At the MACE-MPA-0 (machine-learned potential) level, neutral Ge on the Pd site in iridium palladium germanide (IrPdGe) in P4/nmm (24-atom cell, from the pure elements) (remark: doubtful: the cell's symmetry or starting geometry may have kept it from a lower structure) shows a ΔE$_f$ of -0.08 eV.
According to r²SCAN, Si substituting for Ir in IrO2 in P42/mnm (1 in 8) has a density of states within about 0.4 eV of the Fermi energy of 0.418 states/eV per atom.
According to PBE, AgCuIn$_4$ intermetallic in I422 has a formation enthalpy of 0.00 eV per atom.
At the r²SCAN level, the vacancy-ordered double perovskite Cl$_6$Rb$_2$Te(111) surface in Fm$\bar{3}$m (18.3 Å film) shows a surface energy σ of 0.08 J/m².
According to PBEsol, AlAs$_4$In$_5$P$_2$ in Pmm2 has a volume of 26.3 Å³/atom.
At the PBE+D3 level, the thortveitite-type As$_2$Cd$_2$O$_7$(110) surface (16.7 Å film) (remark: doubtful: it includes the strain energy of another functional's geometry) shows a surface energy σ of 0.54 J/m².
According to PBEsol, a neutral As-site vacancy (site 6 of 7) in gallium aluminum arsenide (Ga$_4$Al$_3$As$_7$) in R3m (56-atom cell) (remark: doubtful: the moment doesn't fit the electron count, so bands are partly filled on this k-mesh) has a total spin moment m$_s$ of the cell of 0.778 μ_B and a largest atomic spin magnetic moment of 0.053 μ_B.
According to PET-OMat-S (machine-learned potential), the orthorhombic PW(100) surface (11.4 Å film) has a surface energy σ of 2.13 J/m².
According to SevenNet-l3i5 (machine-learned potential), a neutral Ba-site vacancy in beta-BaFe$_2$S$_4$ (28-atom cell, from the pure elements) has a ΔE$_f$ of 4.63 eV.
At the PBE level, IrCo intermetallic in R$\bar{3}$m (remark: not the ground state) shows a length of lattice vector a of 2.665 Å, a unit-cell parameter c of 12.61 Å, a crystallographic density D$_x$ of 16.14 g/cc, a mean nearest-neighbor separation of 2.604 Å and a shortest nearest-neighbor distance of 2.604 Å.
At the revPBE level, a (100)-oriented surface of palladium platinum silicide (PdPtSi$_2$) in Pmn2$_1$ (5.4 Å film) shows a work function φ of 4.59 eV.
At the PBE0@PBE level, the (010) surface of Ge2N2O in Cmc21 (11.6 Å film) shows an ionization energy of 7.88 eV.
According to SevenNet-l3i5 (machine-learned potential), a neutral Li self-interstitial in ordered LiTa$_{0.5}$Nb$_{0.5}$O$_3$ in R3 (40-atom cell, from the pure elements) has a ΔE$_f$ of -1.28 eV.
At the PBE level, a neutral N self-interstitial in rock salt HfN (32-atom cell) shows a density of states within about 0.4 eV of the Fermi energy of 0.288 states/eV per atom.
At the HSE06@PBE level, CaReH9 in P63/mmc shows a calculated energy gap of 4.44 eV.
At the PBE+D3(BJ) level, Bi$_2$InS$_2$SbTe$_4$ in Pm shows a mean bond length at the Sb site for 6-fold coordination of 2.970 Å and a mean bond length at the In site for 6-fold coordination of 2.865 Å.
At the PBE level, NiSi2 in Fm-3m shows a density of states within about 0.4 eV of the Fermi energy of 0.280 states/eV per atom.
According to PBEsol, the (11-20) surface of InGa3As2Sb2 in P3m1 (4.3 Å film) has an electron affinity χ of 3.66 eV.
According to r²SCAN, a neutral C-on-N antisite in ZrNbCN in R3m (28-atom cell, from the pure elements) has a ΔE$_f$ of 1.42 eV.
At the PBEsol level, Ag at the Mg position in Mg$_2$Sc intermetallic in P6$_3$/mmc (1 in 16) shows a density of states within about 0.4 eV of the Fermi energy of 1.041 states/eV per atom.
At the PBEsol level, AlMo in P2/m shows a volume of 15.2 Å³/atom.
At the PBE level, Fe at the Co position (site 2 of 2) in cobalt nickel silicide (Co$_3$NiSi$_8$) in Pmmm (1 in 6) shows a density of states within about 0.4 eV of the Fermi energy of 0.310 states/eV per atom.
According to PBE+D3(BJ), a neutral Bi-site vacancy (site 6 of 8) in ordered Bi$_2$Se$_{1.5}$Te$_{1.5}$ in Pm (40-atom cell, from the pure elements) has a ΔE$_f$ of 2.21 eV.
At the PBE level, a (10$\bar{1}$0)-oriented surface of NiCdSn$_2$ intermetallic in P$\bar{3}$m1 (7.3 Å film) shows a work function φ of 4.15 eV.